- Ta-for-Ti substitution in amorphous Ti₃₈B₂₅N₃₇, mean over sites: DFT (r2SCAN) (remark: not checked against measurements; a learned potential made the glass; sites were chosen for an easy hop of the host's atom) binding energy to a neighbouring Ti vacancy (positive if they attract) 0.10 eV, barrier to hop into a neighbouring Ti vacancy 1.72 eV, activation energy of the vacancy hop relative to Ti's own (barrier difference less binding) 0.42 eV